Calculated properties

Task: estimate the r²SCAN+rVV10 result for monoclinic Ru$_{2}$O$_{2}$BrCl$_{3}$ (space group C2).
Answer: average Ru-site bond length (2 nearest neighbors) 1.827 Å